{"formula": "Mo(110) with one threefold-site O atom per two top-layer Mo atoms (2×1 periodicity)", "case": "surface Mo atom (bonded to O and 10 Mo, and to F of the adsorbate; 1.1 Å below the adsorbate-free surface's top heavy atom; one of 2 alike) beside intact adsorbed WF6, surface concentration Γ = 0.89 nm⁻²", "xc": "r²SCAN ΔSCF on r²SCAN+rVV10 geometries", "remark": "its lab check passed, but had no case like this", "binding energy of the Mo 3d5/2 photoemission line (zero at the Fermi level, calibrated using one measured line) [eV]": 228.11, "E_B(Mo 3d5/2) − E_B(substrate Mo 3d5/2) [eV]": 0.22, "initial-state contribution to the substrate-referenced molybdenum 3d5/2 binding-energy shift [eV]": 0.38, "final-state (screening) contribution to the Mo 3d5/2 binding energy shift from the substrate line [eV]": -0.16}